GGA-PBE predicts that Lu substituting for Ag in Heusler LiAg2In (space group Fm-3m) (1 in 16) (remark: doubtful) has a substitutional energy of 0.48 eV.

GGA-PBE gives the Sb_{Ge} defect in Ge3N4 (germanium nitride) (space group I-43d) (1 of 12 replaced) (remark: doubtful: it includes the strain energy of another functional's geometry) a substitutional energy of 3.36 eV.

LDA predicts that I substituting for Cl in Ac2O2BrCl (space group P4mm) (1 in 4) (remark: doubtful: it includes the strain energy of another functional's geometry) has a substitutional energy of 1.28 eV.

MACE-MPA-0 (machine-learned potential) predicts that the O_{P} defect (site 2 of 4) in B2Al3P4As (space group R3m) (1 of 16 replaced) has a substitutional energy of -3.59 eV.

SevenNet-l3i5 (machine-learned potential) predicts that Te substituting for As (site 4 of 4) in In2Al3As4Sb (space group Cm) (1 in 12) has a substitutional energy of 0.17 eV.

r2SCAN+D3(BJ)-ATM+SOC predicts that Sb substituting for Te in InGaSeTe (space group R3m) (1 in 7) (remark: doubtful: it includes the strain energy of another functional's geometry) has a substitutional energy of 1.20 eV.

GGA-PBEsol predicts that Si substituting for Sb in Al3As2Sb (space group P3m1) (1 in 4) has a substitutional energy of 0.72 eV.

r²SCAN predicts that the Mo_{W} defect in WS3 (tungsten trisulfide) (space group Pm-3m) (1 of 8 replaced) has a substitutional energy of 0.09 eV.

PET-OMat-S (machine-learned potential) gives Sb substituting for Se in Mg2Zn2S3Se (space group P3m1) (under +1.6% of biaxial strain in the (0001) plane (on the ordered crystal's own axes), 1 in 4) a substitutional energy of 2.41 eV.

PET-OMat-S+D3(BJ) (machine-learned potential) predicts that P substituting for S in Al2SeS (space group P-6m2) (1 in 8) has a substitutional energy of 2.04 eV.

r²SCAN gives the Hf_{Ta} defect in ordered Ta0.5Nb0.5N (space group P-6m2) (1 of 9 replaced) (remark: doubtful) a substitutional energy of -0.97 eV.

GGA-PBEsol gives the As_{Si} defect (next to 3 Hf and 6 Rh) in Rh3Hf3Si2Ge (space group P3) (1 of 6 replaced) a substitutional energy of 0.58 eV.

PET-OMat-S (machine-learned potential) predicts that the Cd_{Ag} defect in Zr-Ag compound Zr3Ag (space group P4/mmm) ((001)-oriented, in-plane biaxial strain of -1%, 1 of 8 sites doped) has a substitutional energy of -0.31 eV.

rev-vdW-DF2 predicts that Sb substituting for Mo (site 2 of 4) in Mo4STe7 (space group P3m1) (1 in 12) (remark: doubtful) has a substitutional energy of 2.66 eV.

r²SCAN predicts that the As_{Ge} defect (site 6 of 6) in ordered Sn0.4Ge0.6 (space group Cm) (1 of 18 replaced) (remark: doubtful: it includes the strain energy of another functional's geometry) has a substitutional energy of 0.36 eV.

LDA gives Ge substituting for Sb in SbI4 (space group Imma) (1 in 6) a substitutional energy of 0.20 eV.

rVV10 predicts that the Al_{Si} defect in HgCu2SiSe4 (space group I-4) (1 of 4 replaced) (remark: doubtful: it includes the strain energy of another functional's geometry) has a substitutional energy of -1.16 eV.

GGA-PBEsol predicts that Ga substituting for In in Pt8In2As (space group P4/mmm) (1 in 8) has a substitutional energy of -0.11 eV.

r²SCAN gives the B_{Si} defect in α-quartz silica (space group P3221) (1 of 9 replaced) (remark: doubtful: it includes the strain energy of another functional's geometry) a substitutional energy of 4.66 eV.

r²SCAN predicts that Cl substituting for Se in Zn2TeSe (space group P-4m2) (1 in 8) (remark: doubtful) has a substitutional energy of 1.36 eV.

PBE+D3 gives As substituting for S in Cd2SSe (space group R-3m) (1 in 7) a substitutional energy of 1.83 eV.

GGA-PBEsol predicts that the Se_{Te} defect in ordered Cd0.5Hg0.5Te (space group P-4m2) (1 of 16 replaced) has a substitutional energy of -0.18 eV.

PBEsol+D3(BJ) gives Cl substituting for Se (3-fold site) in BiSbSeTe2 (space group Cm) (1 in 6) (remark: doubtful: it includes the strain energy of another functional's geometry) a substitutional energy of -0.39 eV.

GGA-PBEsol gives the Bi_{Se} defect in HgMg2S2Se (space group P3m1) (1 of 4 replaced) a substitutional energy of 1.86 eV.